Computed values

1. rhombohedral Cu4Al3 (R-3): DFT-r2SCAN ρ_calc 6.30 g cm⁻³, decomposition energy (negative if stable) 24 meV/atom, cohesive energy (E_coh) 3.98 eV atom⁻¹, DOS(EF) 0.15 per eV per atom [experimental value: Cu4Al3 (ζ): density = 5.6 g/cm³]
2. monoclinic ordered Zr0.5Ti2.5N2 (C2/m), interstitial C atom: revTPSS binding energy for single-C insertion 2.20 eV, ΔV on adding one C atom 2.6 Å^3, change in total magnetization of the cell upon insertion of one C atom 0.00 μB